Compound & Symmetry & Case & Functional & Remark & Result & expt. \\
\hline
W$_{3}$Co$_{3}$Pt$_{2}$ & Pmm2 & - & MACE-MPA-0 (machine-learned potential) & - & volume 14.2 Å³/atom & - \\
Zr$_{2}$Ti$_{2}$Ru$_{3}$N$_{7}$ & R3m & -1.5% isotropic strain within the (0001) plane & r²SCAN+SOC & - & density of states within about 0.4 eV of the Fermi level 0.337 states/eV per atom & - \\
Sr$_{4}$In$_{2}$Ag$_{6}$Sn$_{3}$Ge$_{5}$ & Fmm2 & - & DFT (r2SCAN) & - & energy of formation -0.35 eV/atom & - \\
NbMoCr2N2 & P4mm & -1% biaxial strain in the (001) plane & DFT (PBEsol) & - & density of states within about 0.2 eV of the Fermi level 0.401 states/eV per atom; energy relative to the unstrained cell 5.603 meV/atom; mean in-plane stress, positive in tension -8.233 GPa & - \\
TiRu2MoN4 & P-3m1 & at 12 GPa & PET-MAD-S 1.6 (machine-learned potential) & - & volume 9.4 Å³/atom & - \\
RaSr$_{2}$PdO$_{5}$ & Immm & - & PET-MAD-S 1.6 (machine-learned potential) & - & volume 15.6 Å³/atom & - \\
NpSn$_{3}$ & Pm$\bar{3}$m & +1.5% isotropic strain within the (001) plane & DFT (LDA) & - & density of states within about 0.4 eV of the Fermi level 1.729 states/eV per atom; largest spin moment on one atom 3.644 μB; energy relative to the unstrained cell 4.017 meV/atom; mean in-plane stress, positive in tension 1.654 GPa & unstrained NpSn3 (Pm-3m): ordered moment = 0.28 μB (for Np) \\
Cs$_{2}$GeI$_{4}$ & I4/mmm & - & DFT (PBEsol) & - & energy of formation -1.23 eV/atom & - \\
C$_{6}$H$_{8}$I$_{4}$Hg$_{2}$N$_{2}$ & P$\bar{1}$ & under 2 GPa & HSE12 & - & theoretical band gap 3.10 eV & - \\
Hf$_{7}$In & Cmmm & under 3 GPa & DFT (r2SCAN) & - & lattice constant a 6.378 Å; lattice constant b 12.59 Å; lattice constant c 4.274 Å; density 13.20 g/cm³; mean distance to the nearest neighbour 3.087 Å; mean distance from the Hf site to its first shell of neighbours 3.266 Å & - \\
HfZrSn$_{2}$As$_{2}$ & Ima2 & - & DFT (r2SCAN) & - & density 8.425 g/cm³; mean distance to the nearest neighbour 2.786 Å; lattice constant a 7.821 Å; lattice constant b 7.825 Å; lattice constant c 16.93 Å & - \\
chalcopyrite CuAlSe$_{2}$ & - & - & DFT (r2SCAN) & - & mean electron mass 0.15 m_e & - \\
V$_{4}$Fe$_{2}$NiPtSn$_{4}$ & I$\bar{4}$ & - & MACE-MPA-0 (machine-learned potential) & - & energy of formation -0.09 eV/atom & - \\
SnGeSSe & Pmmn & - & B1WC & - & volume 22.6 Å³/atom & - \\
AgRu & R-3m & - & vdW-DF2 & - & theoretical band gap 0.00 eV & - \\
Cs$_{2}$ZnSi & Cmcm & biaxially strained by -3% in the (001) plane, cell otherwise fixed & hybrid DFT (HSE06) & - & theoretical band gap 0.99 eV & - \\
KBiN$_{2}$ & Fd$\bar{3}$m & - & DFT (r2SCAN) & - & reflectance at 589 nm 15.79 %; refractive index at 589 nm 1.373; extinction coefficient at 589 nm 0.944; refractive index at 193 nm 1.439; extinction coefficient at 193 nm 1.209 & - \\
Cu$_{3}$AuSn$_{6}$ & R$\bar{3}$m & uniaxially strained by -1% along [0001] & DFT (PBEsol) & - & volume 21.1 Å³/atom & - \\
Ba$_{3}$Bi$_{2}$C$_{7}$ & I4/mmm & - & DFT (PBEsol) & - & density of states within about 0.4 eV of the Fermi level 0.803 states/eV per atom & - \\
Heusler MnCo$_{2}$Si & Fm$\bar{3}$m & +1% isotropic strain within the (111) plane & PBEsol+DMFT & - & largest lasting moment of a d shell in the paramagnet 3.307 μB; largest instantaneous moment of a d shell 3.506 μB & - \\
LaPtO$_{4}$ & P$\bar{1}$ & - & MS-PBEl & - & density of states within about 0.2 eV of the Fermi level 0.562 states/eV per atom & - \\
Ba$_{2}$Cu$_{2}$BiSb & P$\bar{4}$m2 & - & optB86b-vdW & - & energy of formation -0.47 eV/atom & - \\
thortveitite-type Co$_{2}$P$_{2}$O$_{7}$ & - & - & DFT (LDA) & - & density of states within about 0.4 eV of the Fermi level 0.669 states/eV per atom; spin polarisation near the Fermi level -99.41 %; largest spin moment on one atom 2.610 μB & - \\
Mn2Ir2Co2GaSi & P-4m2 & +1.5% biaxial strain in the (001) plane & hybrid DFT (HSE06) & - & volume 13.1 Å³/atom & - \\
Ag2SrCaMg2Si2N6 & C2 & - & hybrid DFT (HSE06) & - & mean electron mass 0.37 m_e & - \\
SrCuSF & P4/nmm & - & DFT (PBEsol) & doubtful & hole mass (harmonic mean over directions) 0.849 m_e & - \\
PdTeO$_{3}$ & P2$_{1}$/m & +1% isotropic strain within the (001) plane & evGW0@PBEsol & - & theoretical band gap 1.77 eV & - \\
cubic TiAl$_{3}$ & - & +0.75% isotropic strain within the (001) plane & rSCAN & - & volume 15.6 Å³/atom & - \\
NaMgYI$_{6}$ & P312 & in the NaMgBiI$_{6}$ lattice & hybrid DFT (HSE06) & - & theoretical band gap 3.91 eV & - \\
Pb$_{2}$BiTaO$_{6}$ & C2/m & - & DFT (PBEsol) & - & hole mass (harmonic mean over directions) 0.473 m_e; shear modulus (Hill average) 32.78 GPa; Young's modulus (Hill average) 90.65 GPa; Poisson's ratio (Hill average) 0.383; longitudinal speed of sound in a polycrystal 4.141 km/s & - \\
C10H8N2S2 & P21/c & at 0.5 GPa & rVV10 & - & theoretical band gap 2.55 eV & - \\
ZrS$_{2}$ & R$\bar{3}$m & - & r²SCAN+rVV10 & - & density 3.433 g/cm³; mean distance to the nearest neighbour 2.565 Å; lattice constant a 3.675 Å; lattice constant c 19.27 Å; mean distance from the Zr site to its 6 nearest neighbours 2.565 Å & ZrS2 (hexagonal, P-3m1): density = 3.87 g/cm³ \\